Calculated properties

Mn3InGaAs4 [Cmmm]
functional: r2SCAN+rVV10
average volume per atom: 19 A^3/atom

CN2Y6 [No. 12]
functional: r2SCAN+rVV10
maximum on-site magnetic moment: 0.13 μ_B
μ0M: 0.00 T
absolute spin polarisation at the Fermi level: 0.00 %

Co4Fe3Ti [No. 123]
functional: DFT (r2SCAN)
mass per unit volume: 7.89 g cm⁻³
E_hull (compound itself excluded from the hull): 16 meV per atom
cohesive energy per atom: 4.95 eV atom⁻¹
DOS at the Fermi level: 0.38 per eV per atom

C4Ga5 [No. 2]
functional: DFT (r2SCAN)
mass per unit volume: 5.02 g cm⁻³
E_hull (compound itself excluded from the hull): 82 meV per atom
cohesive energy per atom: 4.88 eV atom⁻¹
DOS at the Fermi level: 0.21 per eV per atom

CoGaNbO6 [No. 13]
functional: r2SCAN+U
ΔHf: -2.0 eV atom⁻¹

Au2Hf2O5 [P4/mbm]
functional: DFT (r2SCAN)
mass per unit volume: 11.26 g cm⁻³
E_hull (compound itself excluded from the hull): 280 meV per atom
cohesive energy per atom: 6.03 eV atom⁻¹

Ga2HfIn [No. 115]
functional: DFT (r2SCAN)
mass per unit volume: 9.29 g cm⁻³
E_hull (compound itself excluded from the hull): 37 meV per atom
cohesive energy per atom: 3.95 eV atom⁻¹
DOS at the Fermi level: 0.29 per eV per atom

BaLaYHfO6 [P21], (001) surface
functional: DFT (r2SCAN)
surface energy γ: 1.1 J/m^2